Calculated properties

Within r2SCAN shifted to the HSE06 gap, monoclinic CmTaO₄ [P2/c] is found to have a direct optical absorption onset E_onset at 1 μm⁻¹ of 5.49 eV, a calculated absorption onset relative to the band gap of 0.23 eV, a direct optical absorption onset E_onset at 10 μm⁻¹ of 5.64 eV, an α at 589 nm (direct transitions only) of 0.00 per μm and an ideal solar cell efficiency η (thickness L = 0.5 μm, direct absorption) of 0.0 %.
Within r2SCAN shifted to the HSE06 gap, KNaZnP2O7 [P21/c] is found to have a direct optical absorption onset E_onset at 1 μm⁻¹ of 7.10 eV, a calculated absorption onset relative to the band gap of 0.83 eV, a direct optical absorption onset E_onset at 10 μm⁻¹ of 7.89 eV, an α at 589 nm (direct transitions only) of 0.00 per μm and an ideal solar cell efficiency η (thickness L = 0.5 μm, direct absorption) of 0.0 %.
K3Na3MgBr8 [R-3m] was studied in r2SCAN+rVV10 shifted to the HSE06 gap, where its direct optical absorption onset E_onset at 1 μm⁻¹ equals 5.45 eV, its calculated absorption onset relative to the band gap equals 0.02 eV, its direct optical absorption onset E_onset at 10 μm⁻¹ equals 6.29 eV, its α at 589 nm (direct transitions only) equals 0.00 per μm and its ideal solar cell efficiency η (thickness L = 0.5 μm, direct absorption) equals 0.0 %.
monoclinic Cl4 K1 Nb1 O1 [C2] was studied in r2SCAN+rVV10 shifted to the HSE06 gap, where its direct optical absorption onset E_onset at 1 μm⁻¹ equals 3.75 eV, its calculated absorption onset relative to the band gap equals 0.07 eV, its direct optical absorption onset E_onset at 10 μm⁻¹ equals 3.89 eV, its α at 589 nm (direct transitions only) equals 0.00 per μm and its ideal solar cell efficiency η (thickness L = 0.5 μm, direct absorption) equals 0.4 %.
orthorhombic B1 F22 K3 Na4 Si3 [Imm2] was studied in r2SCAN shifted to the HSE06 gap, where its direct optical absorption onset E_onset at 1 μm⁻¹ equals 10.27 eV, its calculated absorption onset relative to the band gap equals 0.64 eV, its direct optical absorption onset E_onset at 10 μm⁻¹ equals 10.87 eV, its α at 589 nm (direct transitions only) equals 0.00 per μm and its ideal solar cell efficiency η (thickness L = 0.5 μm, direct absorption) equals 0.0 %.
Within r2SCAN+rVV10 shifted to the HSE06 gap, monoclinic C₃H₅NO [P2₁/c] is found to have a direct optical absorption onset E_onset at 1 μm⁻¹ of 5.31 eV, a calculated absorption onset relative to the band gap of 0.08 eV, a direct optical absorption onset E_onset at 10 μm⁻¹ of 5.49 eV, an α at 589 nm (direct transitions only) of 0.00 per μm and an ideal solar cell efficiency η (thickness L = 0.5 μm, direct absorption) of 0.0 %.
rhombohedral Mo1 O12 Y6 [R-3] was studied in r2SCAN shifted to the HSE06 gap, where its direct optical absorption onset E_onset at 1 μm⁻¹ equals 3.71 eV, its calculated absorption onset relative to the band gap equals 0.07 eV, its direct optical absorption onset E_onset at 10 μm⁻¹ equals 4.02 eV, its α at 589 nm (direct transitions only) equals 0.00 per μm and its ideal solar cell efficiency η (thickness L = 0.5 μm, direct absorption) equals 0.5 %.
C14N4Cl4F6 [P-1] was studied in r2SCAN+rVV10 shifted to the HSE06 gap, where its direct optical absorption onset E_onset at 1 μm⁻¹ equals 2.92 eV, its calculated absorption onset relative to the band gap equals 0.19 eV, its direct optical absorption onset E_onset at 10 μm⁻¹ equals 3.05 eV, its α at 589 nm (direct transitions only) equals 0.00 per μm and its ideal solar cell efficiency η (thickness L = 0.5 μm, direct absorption) equals 4.5 %.
triclinic C₁₆H₁₂Br₂CuN₄ [P-1] was studied in r2SCAN+rVV10 shifted to the HSE06 gap, where its direct optical absorption onset E_onset at 1 μm⁻¹ equals 2.80 eV, its calculated absorption onset relative to the band gap equals 0.00 eV, its direct optical absorption onset E_onset at 10 μm⁻¹ equals 4.30 eV, its α at 589 nm (direct transitions only) equals 0.00 per μm and its ideal solar cell efficiency η (thickness L = 0.5 μm, direct absorption) equals 4.4 %.
Within r2SCAN shifted to the HSE06 gap, orthorhombic Cs1 O4 P1 Pb1 [Pnma] is found to have a direct optical absorption onset E_onset at 1 μm⁻¹ of 5.37 eV, a calculated absorption onset relative to the band gap of 0.07 eV, a direct optical absorption onset E_onset at 10 μm⁻¹ of 5.72 eV, an α at 589 nm (direct transitions only) of 0.00 per μm and an ideal solar cell efficiency η (thickness L = 0.5 μm, direct absorption) of 0.0 %.
tetragonal manganese dioxide (MnO₂) [P4₂/m] was studied in r2SCAN+U shifted to the HSE06 gap, where its direct optical absorption onset E_onset at 1 μm⁻¹ equals 3.30 eV, its calculated absorption onset relative to the band gap equals 0.13 eV, its direct optical absorption onset E_onset at 10 μm⁻¹ equals 3.80 eV, its α at 589 nm (direct transitions only) equals 0.00 per μm and its ideal solar cell efficiency η (thickness L = 0.5 μm, direct absorption) equals 2.1 %.
trigonal Cl6 Fr2 Np1 [P-3m1] was studied in r2SCAN+rVV10 shifted to the HSE06 gap, where its direct optical absorption onset E_onset at 1 μm⁻¹ equals 4.85 eV, its calculated absorption onset relative to the band gap equals 1.16 eV, its direct optical absorption onset E_onset at 10 μm⁻¹ equals 4.93 eV, its α at 589 nm (direct transitions only) equals 0.00 per μm and its ideal solar cell efficiency η (thickness L = 0.5 μm, direct absorption) equals 0.1 %.